First-principles data

Electrons in V4Ag2SrO12 (P4/nbm) was studied in r2SCAN with spin–orbit coupling (remark: The electrons are so heavy that they may hop rather than move in bands, which the calculation assumes), where its thermoelectric power at 900 K and a carrier density of 1e+18 cm⁻³ equals -836 μV K⁻¹, its thermoelectric power at 900 K and a carrier density of 1e+19 cm⁻³ equals -638 μV K⁻¹, its thermoelectric power at 900 K and a carrier density of 1e+20 cm⁻³ equals -439 μV K⁻¹ and its thermoelectric power at 900 K and a carrier density of 1e+21 cm⁻³ equals -240 μV K⁻¹.
Rb2ZnGeSe4 (I-42m) (at 300 K) was studied in r2SCAN+rVV10, where its heat-carrier mean free path (median) equals 12 nm, its median group speed of heat-conducting phonon modes equals 1.7 km s⁻¹ and its median τph (heat carriers) equals 7.2 ps.
Within r²SCAN, LiBaBO3 (P21/c) is found to have an rms vibrational amplitude of B in the a direction at 298 K of 0.087 Å, a √⟨u_b²⟩ of B at 298 K of 0.081 Å, a square root of the c-axis mean-square displacement (MSD) of B at 298 K of 0.086 Å, an rms vibrational amplitude of O in the a direction at 298 K of 0.116 Å, a √⟨u_b²⟩ of O at 298 K of 0.096 Å and a square root of the c-axis mean-square displacement (MSD) of O at 298 K of 0.113 Å.
Within r²SCAN, HgRb2S2 (Pbcm) is found to have a large-polaron binding energy for holes of 155 meV and a Fröhlich binding energy for electrons of 58 meV.
Within r2SCAN with spin–orbit coupling, Bi2Sr2O2Te3 (C2/m) (remark: The undoped crystal's own electrons and holes change the coefficient by 10 μV/K or more up to 10¹⁹ per cm³ at 900 K, and the second set's often at heavier doping and lower temperature too. Those values hang on the gap, and on giving electrons and holes the same relaxation time. r2SCAN usually makes a gap too narrow. HSE06 gives these bands a gap of 0.84 eV) is found to have an undoped conductivity σ divided by scattering time τ at 600 K of 0.0096 ×10¹⁸ per Ω m s and an undoped conductivity σ divided by scattering time τ at 900 K of 0.20 ×10¹⁸ per Ω m s.
Bi2CaO6 (P42/mnm) was studied in HSE06 with spin–orbit coupling, where its undoped conductivity σ divided by scattering time τ at 600 K equals 0.00038 ×10¹⁸ per Ω m s and its undoped conductivity σ divided by scattering time τ at 900 K equals 0.018 ×10¹⁸ per Ω m s.
Ni5Ca6O15 (P21) was studied in r2SCAN+U, where its E_above_hull equals 30 meV/atom and its density ρ equals 4.34 g cm⁻³.
Sr5CaS6 (C2/m) was studied in r2SCAN+rVV10 (remark: without LO-TO splitting), where its highest Γ-point phonon frequency equals 258 cm-1.